First-principles data

Crystal  Space group  Case  Theory  Result
Heusler SnNi₂Ti  -  Ta_Ti, 1 out of 8  LDA (VWN)  density of states within about 0.4 eV of the Fermi level 0.640 states/eV per atom
rhombohedral Mg₃Ca₄  R-3  Caᵢ⁰, simulation box of 28 atoms  r²SCAN  density of states within about 0.4 eV of the Fermi level 0.813 states/eV per atom
tetragonal Zn₂Ca₂Sr  P4/mbm  Cd_Ca, Cd doping level: 12.5%  HSE06  density of states within about 0.4 eV of the Fermi level 0.606 states/eV per atom
monoclinic SnIn₂PdCu₅Sb  Pm  -  PBEsol  density of states within about 0.4 eV of the Fermi level 0.284 states/eV per atom; energy of mixing from Cu6In2SnSb and Pd6In2SnSb in the Pmm2 structure -30.03 meV/atom
Sr3Ag2  R-3  Ba substituting for Sr (14-fold site), 5.56% Ba  optB88-vdW  density of states within about 0.4 eV of the Fermi level 0.734 states/eV per atom
trigonal Bi₂FeZr₆  P31m  -  r²SCAN  density of states within about 0.4 eV of the Fermi level 0.916 states/eV per atom
rhombohedral ZnAg₄Mg₂Ba  R-3m  Baᵢ⁰, simulation box of 32 atoms  HSE06  density of states within about 0.4 eV of the Fermi level 0.379 states/eV per atom
rhombohedral AlFeMnMoV  R3m  -  r2SCAN+rVV10  density of states within about 0.4 eV of the Fermi level 0.546 states/eV per atom